At the DFT-r2SCAN level, the 96 O atoms in amorphous InGaZnO4 (cooled at 3 K/ps) (defect-free, quenched sample 3) (remark: not checked against measurements; a learned potential made the glass) shows a mean initial-state ΔE_B(O 1s) for the 6 sites with 2 Ga + 1 Zn coordination (zero at the mean of all O sites) of 0.04 eV, a mean initial-state ΔE_B(O 1s) for the 3 sites with 2 Ga + 2 Zn coordination (zero at the mean of all O sites) of 0.02 eV, a mean initial-state ΔE_B(O 1s) for the 5 sites with 2 In + 1 Ga coordination (zero at the mean of all O sites) of -0.18 eV, a mean initial-state ΔE_B(O 1s) for the 3 sites with 2 In + 2 Ga coordination (zero at the mean of all O sites) of 0.16 eV, a site-averaged initial-state O 1s core-electron binding energy (CEBE) shift in the 2 In + 1 Ga + 1 Zn coordination environment (9 sites, zero at the mean of all O) of 0.16 eV and a mean initial-state ΔE_B(O 1s) for the 5 sites with 2 In + 1 Zn coordination (zero at the mean of all O sites) of -0.30 eV.

According to rev-vdW-DF2, cyclo[CCHCHCHCH]* → CHCHCHCHC* on the N/Ti-terminated (100) surface of TiN (remark: this method missed its lab check) has an activation barrier relative to the adsorbed reactant of 1.86 eV.

According to HISS, missing O atom near the interface of amorphous HfO2 with amorphous InGa3Zn2O8 (6.3 Å into the amorphous InGa3Zn2O8 from interface 1, total charge +1, reaction: H in the O vacancy → the vacancy + H on a nearby anion) (remark: one path at one site in one model; not checked against measurements) has a forward activation energy of 1.36 eV.

At the r2SCAN+rVV10 level, Mg-substituted polar orthorhombic HfO2 with Mg on 3.12% of cation sites and 1.56% of the O sites vacant to compensate it (epitaxially strained to the (001) plane of the polar phase at -2% biaxial strain, in its own lowest-energy orientation, single Hf31MgO63 SQS) (remark: not checked against measurements) shows a relative energy with respect to the ferroelectric Pca2_1 film of -25.6 meV per formula unit.

According to HSE06 on r2SCAN geometries, a Ga atom (bonded to 4 O; 3.08 Å from the defect) at an O vacancy holding one H (charge -1; as H on metal; the missing O was bonded to 2 Ga and 1 Zn; nearest metals Zn at 1.9 Å, Ga at 2.0 Å, Ga at 2.7 Å, Ga at 3.2 Å and In at 3.4 Å) in amorphous In-Ga-Zn oxide (In:Ga:Zn = 1:3:2) (remark: such values missed their lab check; a learned potential made the glass; metals trap two of the electrons, and in HSE06 such forms are almost never as stable as charge +1) has a C_Q(⁷¹Ga) of 29.3 MHz.

According to RPBE, hexagonal Ga1 N1 (No. 186) (wurtzite-type, compressed along [10-10] with transverse and shear stresses relaxed to zero) has a compressive true stress σ_true at 20% compressive strain of 30.7 GPa.

According to RPBE + defect scattering theory, substitutional Ni on the Ru site (NiRu) in cubic Al1 Ru1 (No. 221) (remark: not checked against measurements) has a specific residual resistivity (dilute limit) of 2.03 μΩ cm per at.%.

At the r2SCAN+rVV10 level, the reaction O-HfCl3* + H2S → O-HfCl2(SH)* + HCl (co-reactant's ligand exchange; following O-H* + HfCl4 → O-HfCl3* + HCl; the grafted Hf is bonded to one O and one OH of the surface) on α-cristobalite SiO2(101) with 4.9 single silanols per nm² (1.63 nm² cell) (remark: the saddle covers only part of the step; the saddle may be that of another motion) shows a ZPE correction to the activation barrier, relative to the adsorbed state of -0.05 eV and a change in the transition-state energy on including ZPE, versus separated reactants of 0.04 eV.

According to ωB97X-D3(BJ), gaseous C4H2 (name: butadiyne) has a C-H bond distance of 1.066 angstrom, a shortest distance between two bonded carbon atoms of 1.200 angstrom and a longest bond distance R(C–C) of 1.383 angstrom.

At the DFT-HSE06 level, substitutional Sn on the In site (SnIn) in zincblende InP (q = +1) shows a Sn-P bond length (4 nearest P atoms) of 2.54 angstrom and a k_stretch(Sn–P) for the 4 nearest P atoms of 6.2 eV/Å².

At the HSE06-D3//r2SCAN+rVV10 level, POCl3 bound to hydroxylated α-Al2O3(0001), areal density of bridging OH 15.3/nm² (non-dissociative adsorption, θ = 0.73 nm⁻²) (remark: not checked against measurements) shows an adsorbate binding energy E_b (more negative = stronger binding) of -0.68 eV.

At the PBEsol ΔSCF on r2SCAN+rVV10 geometries level, an O atom (in C2F3O2; bonded to C) of reacted CF3COOH (split into C2F3O2 (on Si) and H (on N)) on a-Si3N4 with 4.3 NH2/nm² and 4.3 NH/nm² (surface coverage 0.86 nm⁻²) (remark: its lab check passed, but had no case like this; one small patch, and a learned potential made the glass; the surface is metastable, as it has a lower form; other products may be lower; less sure, as electrons probably drifted into a level that the hole pulls down) shows a binding energy E_b of the oxygen 1s level with respect to the vacuum level of the surface without adsorbates (calibrated to one measured line) of 537.05 eV.

According to scalar-relativistic Hartree-Fock, an isolated pair of neutral Fe and Se atoms (lowest electronic state found, head-on collision, by centre-of-mass energy) (remark: not checked against measurements) has a distance of closest approach at 1000 eV of 0.559 angstrom and a distance of closest approach at 3000 eV of 0.3898 angstrom.

At the r2SCAN+rVV10 level, the reaction Ge-S + H2O → Ge-OH + H-S of one molecule with one Ge-S bond in a-GeS2 (mean from a sample of 3 typical bonds) (remark: barely checked against measurements; a learned potential made the glass; probably about 0.2 eV too low, to judge by coupled cluster on molecules; a higher saddle may lie on the way; at some sites a higher saddle may lie on the way; at some sites it includes the molecule's move from another atom, where it may react more easily) shows an activation energy E_a from the lowest-energy pre-reaction state at the bond of 0.96 eV.

According to scalar-relativistic r2SCAN, a free pair of neutral arsenic and rhenium atoms (lowest state found, E(AB) − E(A) − E(B)) (remark: not checked against measurements) has an interaction energy at a separation of 0.8 Å of 494.9 eV and an interaction energy at a separation of 0.9 Å of 302.3 eV.

At the r2SCAN+rVV10 level, a surface O atom (bonded to 3 Hf, and to Hf of the adsorbate; 1.2 Å below the adsorbate-free surface's top heavy atom) beside the adsorbed product of the step O-Hf(NMe2)3* + O3 → O-Hf(NMe2)2(NMeCH2-OOOH)* (earlier: Hf(NMe2)4 binds at O-H and loses NMe2 as HNMe2) on hydroxylated m-HfO2(-111) slab with 2.3 singly coordinated and 2.3 bridge-bonded OH groups per nm² of surface (surface coverage 0.76 nm⁻²) (remark: the product may have lower forms) shows a minimum bond distance r_min(O–Hf) of 2.19 angstrom, a distance from O to its farthest bonded Hf neighbor of 2.30 angstrom and a r(O_surf–Hf_ads) of 2.22 angstrom.